Simulation summary

At the r²SCAN level, Na4GaRh3S8 [R-3m] shows an electron density of states mass of 1.1 m_e, an effective density of conduction states at 300 K of 3e+19 per cm³, a distance to the next conduction band of 0.09 eV, a hole mass of 1.6 m_e, a hole density of states mass of 3.8 m_e and an effective density of valence states at 300 K of 1.8e+20 per cm³. At the r2SCAN+rVV10 level, LiPuBr4 [P2/m] shows an electron density of states mass of 27 m_e, an effective density of conduction states at 300 K of 3.4e+21 per cm³, a distance to the next conduction band of its spin of 0.21 eV, a hole density of states mass of 30 m_e, an effective density of valence states at 300 K of 4.1e+21 per cm³ and a distance to the next valence band of its spin of 0.09 eV. According to r2SCAN+U+rVV10, Br2Cl2W [#12] has an electron density of states mass of 6.7 m_e, an effective density of conduction states at 300 K of 4.3e+20 per cm³, a distance to the next conduction band of its spin of 0.09 eV, a hole mass of 6.1 m_e, a hole density of states mass of 7.5 m_e and an effective density of valence states at 300 K of 5.2e+20 per cm³. At the r2SCAN+rVV10 level, C32H30N4O10 [#2] shows an electron density of states mass of 6.1 m_e, an effective density of conduction states at 300 K of 3.8e+20 per cm³, a distance to the next conduction band of 0.20 eV, a hole mass of 15 m_e, a hole density of states mass of 8.4 m_e and an effective density of valence states at 300 K of 6.1e+20 per cm³. According to r2SCAN+rVV10, C6H16Cl4N2O4Pd [#2] has an electron density of states mass of 9.2 m_e, an effective density of conduction states at 300 K of 7e+20 per cm³, a distance to the next conduction band of 1.94 eV, a hole mass of 29 m_e, a hole density of states mass of 17 m_e and an effective density of valence states at 300 K of 1.8e+21 per cm³. At the r²SCAN level, Nb2Pt3S8 [#55] shows an electron density of states mass of 1.2 m_e, an effective density of conduction states at 300 K of 3.4e+19 per cm³, a distance to the next conduction band of 0.00 eV, a hole mass of 1.3 m_e, a hole density of states mass of 2.0 m_e and an effective density of valence states at 300 K of 7.3e+19 per cm³. At the r²SCAN level, Ba2MoO5 [P1] shows an electron density of states mass of 7.1 m_e, an effective density of conduction states at 300 K of 4.7e+20 per cm³, a distance to the next conduction band of 0.00 eV, a hole mass of 7.7 m_e, a hole density of states mass of 15 m_e and an effective density of valence states at 300 K of 1.5e+21 per cm³. According to r²SCAN, CsFeIO6 [#149] has an electron density of states mass of 5.7 m_e, an effective density of conduction states at 300 K of 3.4e+20 per cm³, a distance to the next conduction band of its spin of 0.48 eV, a hole mass of 9.3 m_e, a hole density of states mass of 8.9 m_e and an effective density of valence states at 300 K of 6.7e+20 per cm³. At the r²SCAN level, AlH6KNa2 [#146] shows an electron density of states mass of 0.51 m_e, an effective density of conduction states at 300 K of 9e+18 per cm³, a distance to the next conduction band of 1.59 eV, a hole mass of 3.1 m_e, a hole density of states mass of 5.5 m_e and an effective density of valence states at 300 K of 3.2e+20 per cm³. According to r²SCAN, Na2Cr3NbSe8 [P2/m] has an electron density of states mass of 3.2 m_e, an effective density of conduction states at 300 K of 1.4e+20 per cm³, a distance to the next conduction band of its spin of 0.05 eV, a hole mass of 0.48 m_e, a hole density of states mass of 1.5 m_e and an effective density of valence states at 300 K of 4.5e+19 per cm³. At the r2SCAN+rVV10 level, InSe2Sr [#1] shows an electron density of states mass of 0.33 m_e, an effective density of conduction states at 300 K of 4.7e+18 per cm³, a distance to the next conduction band of 0.87 eV, a hole mass of 0.81 m_e, a hole density of states mass of 1.3 m_e and an effective density of valence states at 300 K of 3.8e+19 per cm³. At the r2SCAN+U level, CuNi2(PO4)2 [P21/c] shows an electron density of states mass of 6.4 m_e, an effective density of conduction states at 300 K of 4e+20 per cm³, a distance to the next conduction band of its spin of 0.00 eV, a distance to the conduction bottom of the other spin of 1.60 eV, a hole mass of 5.1 m_e and a hole density of states mass of 3.9 m_e. According to r²SCAN, ordered K0.5Na0.5C [#62] has an electron density of states mass of 2.3 m_e, an effective density of conduction states at 300 K of 8.7e+19 per cm³, a distance to the next conduction band of 0.00 eV, a hole mass of 2.8 m_e, a hole density of states mass of 5.8 m_e and an effective density of valence states at 300 K of 3.5e+20 per cm³. According to r2SCAN+rVV10, AuCl2HK4 [#10] has an electron density of states mass of 0.73 m_e, an effective density of conduction states at 300 K of 1.6e+19 per cm³, a distance to the next conduction band of 0.64 eV, a hole mass of 7.7 m_e, a hole density of states mass of 8.8 m_e and an effective density of valence states at 300 K of 6.5e+20 per cm³. According to r²SCAN, ClF6K [#148] has an electron density of states mass of 22 m_e, an effective density of conduction states at 300 K of 2.7e+21 per cm³, a distance to the next conduction band of 0.00 eV, a hole mass of 6.5 m_e, a hole density of states mass of 9.0 m_e and an effective density of valence states at 300 K of 6.8e+20 per cm³. At the r²SCAN level, GdHf4La3O14 [#166] shows an electron density of states mass of 6.3 m_e, an effective density of conduction states at 300 K of 3.9e+20 per cm³, a distance to the next conduction band of its spin of 0.00 eV, a distance to the conduction bottom of the other spin of 0.40 eV, a hole mass of 1.6 m_e and a hole density of states mass of 3.0 m_e. According to r2SCAN+rVV10, Ca3Se4Sn [#123] has an electron density of states mass of 0.45 m_e, an effective density of conduction states at 300 K of 7.6e+18 per cm³, a distance to the next conduction band of 0.76 eV, a hole mass of 0.10 m_e, a hole density of states mass of 0.58 m_e and an effective density of valence states at 300 K of 1.1e+19 per cm³. According to r2SCAN+rVV10, BrLuO [#129] has an electron density of states mass of 0.62 m_e, an effective density of conduction states at 300 K of 1.2e+19 per cm³, a distance to the next conduction band of 0.26 eV, a hole mass of 1.7 m_e, a hole density of states mass of 1.8 m_e and an effective density of valence states at 300 K of 6.1e+19 per cm³. According to r²SCAN, Ba4Zn3F14 [P-62m] has an electron density of states mass of 0.59 m_e, an effective density of conduction states at 300 K of 1.1e+19 per cm³, a distance to the next conduction band of 2.02 eV, a hole mass of 50 m_e, a hole density of states mass of 31 m_e and an effective density of valence states at 300 K of 4.4e+21 per cm³. According to r²SCAN, EuO4S [#62] has an electron density of states mass of 0.31 m_e, an effective density of conduction states at 300 K of 4.4e+18 per cm³, a distance to the next conduction band of its spin of 0.54 eV, a distance to the conduction bottom of the other spin of 0.40 eV and a distance to the next valence band of its spin of 0.00 eV. According to r2SCAN+rVV10, SbPSe3 [Pnma] has an electron density of states mass of 0.39 m_e, an effective density of conduction states at 300 K of 6.2e+18 per cm³, a distance to the next conduction band of 0.00 eV, a hole mass of 0.49 m_e, a hole density of states mass of 0.84 m_e and an effective density of valence states at 300 K of 1.9e+19 per cm³. According to r2SCAN+rVV10, AuCl4Tl [#15] has an electron density of states mass of 6.1 m_e, an effective density of conduction states at 300 K of 3.7e+20 per cm³, a distance to the next conduction band of 0.00 eV, a hole mass of 2.1 m_e, a hole density of states mass of 4.2 m_e and an effective density of valence states at 300 K of 2.2e+20 per cm³. According to r2SCAN+rVV10, C32H32N2O2 [P-1] has an electron density of states mass of 4.6 m_e, an effective density of conduction states at 300 K of 2.5e+20 per cm³, a distance to the next conduction band of 0.56 eV, a hole mass of 0.85 m_e, a hole density of states mass of 1.8 m_e and an effective density of valence states at 300 K of 6.2e+19 per cm³. According to r²SCAN, CrCs2O4 [#62] has an electron density of states mass of 12 m_e, an effective density of conduction states at 300 K of 1e+21 per cm³, a distance to the next conduction band of 0.00 eV, a hole mass of 10 m_e, a hole density of states mass of 18 m_e and an effective density of valence states at 300 K of 1.8e+21 per cm³. According to r²SCAN, Cr2Li3PuSe6 [#12] has an electron density of states mass of 1.3 m_e, an effective density of conduction states at 300 K of 3.9e+19 per cm³, a distance to the next conduction band of its spin of 0.03 eV, a distance to the conduction bottom of the other spin of 0.80 eV, a hole mass of 1.9 m_e and a hole density of states mass of 1.5 m_e. At the r2SCAN+U+rVV10 level, GeI6RbV [#149] shows an electron density of states mass of 8.1 m_e, an effective density of conduction states at 300 K of 5.8e+20 per cm³, a distance to the next conduction band of its spin of 1.21 eV, a distance to the conduction bottom of the other spin of 1.58 eV, a hole mass of 2.2 m_e and a hole density of states mass of 2.1 m_e. According to r²SCAN, Na3O2S2V [#61] has an electron density of states mass of 14 m_e, an effective density of conduction states at 300 K of 1.3e+21 per cm³, a distance to the next conduction band of 0.00 eV, a hole mass of 14 m_e, a hole density of states mass of 13 m_e and an effective density of valence states at 300 K of 1.2e+21 per cm³. According to r²SCAN, FRhS [#14] has an electron density of states mass of 4.2 m_e, an effective density of conduction states at 300 K of 2.2e+20 per cm³, a distance to the next conduction band of 0.06 eV, a hole mass of 2.6 m_e, a hole density of states mass of 5.6 m_e and an effective density of valence states at 300 K of 3.3e+20 per cm³. At the r2SCAN+rVV10 level, SnSb2Te4 [R-3m] shows an electron density of states mass of 0.73 m_e, an effective density of conduction states at 300 K of 1.6e+19 per cm³, a distance to the next conduction band of 0.07 eV, a hole mass of 0.12 m_e, a hole density of states mass of 0.12 m_e and an effective density of valence states at 300 K of 1.1e+18 per cm³. According to r²SCAN, As2O9Sr2Ti [#9] has an electron density of states mass of 4.5 m_e, an effective density of conduction states at 300 K of 2.4e+20 per cm³, a distance to the next conduction band of 0.06 eV, a hole mass of 5.5 m_e, a hole density of states mass of 8.1 m_e and an effective density of valence states at 300 K of 5.8e+20 per cm³. At the r²SCAN level, F5NpTl [#71] shows an electron density of states mass of 11 m_e, an effective density of conduction states at 300 K of 9e+20 per cm³, a distance to the next conduction band of its spin of 0.05 eV, a hole density of states mass of 30 m_e, an effective density of valence states at 300 K of 4.1e+21 per cm³ and a distance to the next valence band of its spin of 0.06 eV. At the r²SCAN level, N5PmSm4 [#79] shows an electron density of states mass of 0.23 m_e, an effective density of conduction states at 300 K of 2.8e+18 per cm³, a distance to the next conduction band of 1.31 eV, a hole mass of 0.50 m_e, a hole density of states mass of 1.2 m_e and an effective density of valence states at 300 K of 3.4e+19 per cm³.